Simulation summary

RPA, on RPBE's structures gives the (001) surface of NaAlSi [P4/nmm] (sites: 1) an E$_{ads}$^RPA(OH) of -0.17 eV. RPA, on RPBE's structures gives NiAsSe(1 1 0) [Pmn2$_{1}$] (sites: 1) an E$_{ads}$^RPA(OH) of 0.22 eV. RPA, on RPBE's structures gives Pd$_{3}$Cu$_{2}$Au$_{4}$Sn(0 1 0) [Cmmm] (sites: 1) an E$_{ads}$^RPA(OH) of 1.03 eV. RPA, on RPBE's structures gives PdTeSe(0001) [P3m1] an E$_{ads}$^RPA(OH) of 1.02 eV, an E$_{ads}$(O) from the RPA of 1.93 eV and an atomic oxygen adsorption energy minus OH adsorption energy within the random-phase approximation (RPA) of 0.91 eV. RPA, on RPBE's structures gives ZnMoTeO$_{6}$(0 0 1) [P2$_{1}$2$_{1}$2] (sites: 1) an E$_{ads}$^RPA(OH) of 2.12 eV. RPA, on RPBE's structures predicts that NiAuGa(0 0 1) [P4mm] (sites: 1) (remark: relaxed again to a volume 8% larger than its try's) has an E$_{ads}$^RPA(OH) of 0.78 eV. RPA, on RPBE's structures predicts that RhHg$_{4}$(1 1 0) [Im$\bar{3}$m] (sites: 1) (remark: relaxed again to a volume 12% larger than its try's) has an E$_{ads}$^RPA(OH) of 1.10 eV. RPA, on RPBE's structures predicts that Nb$_{4}$Au$_{2}$TlCN(0001) [R3m] (sites: 1) has an E$_{ads}$^RPA(OH) of 0.23 eV. RPA, on RPBE's structures predicts that NiRhBi$_{4}$(1 0 0) [Cm] has an E$_{ads}$^RPA(OH) of 0.61 eV, an E$_{ads}$(O) from the RPA of 1.66 eV and an atomic oxygen adsorption energy minus OH adsorption energy within the random-phase approximation (RPA) of 1.05 eV.